Simulation summary

crystal & space group & case & method & remark & result \\
\hline
chromium tungsten nitride CrWN2 & #164 & uniaxially strained by +2% along [0001], zero transverse strain & GGA-PBEsol & doubtful & average nearest-neighbor distance 2.080 Å; distance from tungsten to the closest atom in its first coordination shell 2.171 Å; d_max from W to its first coordination shell 2.171 Å \\
strontium titanium oxide SrTiO3 & #38 & uniaxially strained by +3% along [001], zero transverse strain & GGA-PBE & - & average nearest-neighbor distance 2.044 Å; distance from strontium to the closest atom in its first coordination shell 2.665 Å; d_max from Sr to its first coordination shell 3.116 Å \\
27R-SiC & - & (0001) plane strained biaxially by +3%, remaining dimensions unchanged & r²SCAN & - & average nearest-neighbor distance 1.902 Å; distance from carbon to the closest atom in its first coordination shell 1.898 Å; d_max from C to its first coordination shell 1.932 Å \\
W3Re & Immm & +4.5% uniaxial strain along [001], other dimensions held & GGA-PBEsol & - & average nearest-neighbor distance 2.718 Å; distance from rhenium to the closest atom in its first coordination shell 2.717 Å; d_max from Re to its first coordination shell 2.826 Å \\
CuAu-ordered Ga2PAs & - & (001) plane strained biaxially by +1%, remaining dimensions unchanged & GGA-PBE & - & average nearest-neighbor distance 2.437 Å; distance from phosphorus to the closest atom in its first coordination shell 2.422 Å; d_max from P to its first coordination shell 2.422 Å \\
intermetallic LaMg & #221 & in the LaHg lattice & GGA-PBEsol & - & average nearest-neighbor distance 3.327 Å; mean distance d_avg of the 8 nearest atoms from the Mg site 3.327 Å \\
titanium tantalum carbide Ti4TaC5 & #139 & in the Zr4TaC5 lattice & GGA-PBEsol & - & average nearest-neighbor distance 2.267 Å; mean distance d_avg of the 6 nearest atoms from the Ti site 2.310 Å \\
tantalum niobium carbide TaNbC2 & #174 & in the TaNbN2 lattice & GGA-PBE & - & average nearest-neighbor distance 2.130 Å; mean distance d_avg of the 5 nearest atoms from the C site 2.150 Å \\